Simulation summary

InGaAs2(001) contacted by Nb; r2SCAN; specific interfacial energy: 0.12 J m⁻²
ZnO(10-10) contacted by Zr3Ir; r2SCAN; specific interfacial energy: -2.48 J m⁻²
Si(111) contacted by Pt2Si, with Cl segregation; r2SCAN; specific interfacial energy: 0.38 J m⁻²
Si(110) contacted by TiSi; r2SCAN; specific interfacial energy: 1.39 J m⁻²
Ta3Sn on SiGe(001); r2SCAN; specific interfacial energy: 0.75 J m⁻²
BAs(001) contacted by PdIn; r2SCAN; specific interfacial energy: 0.29 J m⁻²
Si(110) contacted by ErSi, with Se segregation; r2SCAN; specific interfacial energy: 0.64 J m⁻²
ScB2 on InAlP2(110); r2SCAN; specific interfacial energy: 0.80 J m⁻²
CdSe(000-1) contacted by V3B2; r2SCAN; specific interfacial energy: 1.45 J m⁻²
Ga2AsP(110) contacted by V3Si; r2SCAN; specific interfacial energy: 0.97 J m⁻²
GaN(000-1) contacted by CoSi; r2SCAN; specific interfacial energy: 1.82 J m⁻²
Na on InAs(110); r2SCAN; specific interfacial energy: -0.96 J m⁻²
Si(100) contacted by Cr3Si; r2SCAN; specific interfacial energy: 1.80 J m⁻²
β-Ga2O3(100) contacted by ScNi2Ga; r2SCAN; specific interfacial energy: -3.38 J m⁻²
ZnO(000-1) contacted by Nb6C5; r2SCAN; specific interfacial energy: -1.27 J m⁻²
Si(111) contacted by Hf3Ge2; r2SCAN; specific interfacial energy: 0.40 J m⁻²
6H-SiC(000-1) contacted by IrSn2; r2SCAN; specific interfacial energy: 1.59 J m⁻²
Cd2SeTe(001) contacted by Dy; r2SCAN; specific interfacial energy: -2.85 J m⁻²
Ge(110) contacted by Ti3Ga; r2SCAN; specific interfacial energy: 0.39 J m⁻²
c-BN(001) contacted by LaGe; r2SCAN; specific interfacial energy: 2.68 J m⁻²
GaAs(100) contacted by VCoSi; r2SCAN; specific interfacial energy: 1.92 J m⁻²
InGaP2(001) contacted by LaIr5; r2SCAN; specific interfacial energy: -0.83 J m⁻²
Si(110) contacted by HfSi2, with C segregation; r2SCAN; specific interfacial energy: 1.43 J m⁻²
AlGaAs2(110) contacted by ScAl3; r2SCAN; specific interfacial energy: -0.35 J m⁻²
β-Ga2O3(100) contacted by TiRe; r2SCAN; specific interfacial energy: -2.98 J m⁻²
Ti2AlC on ZnO(000-1); r2SCAN; specific interfacial energy: -3.48 J m⁻²
β-Ga2O3(001) contacted by ZrIr2; r2SCAN; specific interfacial energy: -0.23 J m⁻²
ZnO(0001) contacted by NbPd3; r2SCAN; specific interfacial energy: 1.30 J m⁻²
c-BN(001) contacted by WGe2; r2SCAN; specific interfacial energy: 4.48 J m⁻²
4H-SiC(000-1) contacted by NbSn2; r2SCAN; specific interfacial energy: 1.55 J m⁻²
Au5Sn on c-BN(001); r2SCAN; specific interfacial energy: 4.48 J m⁻²
AlAs(110) contacted by PdGe; r2SCAN; specific interfacial energy: 0.91 J m⁻²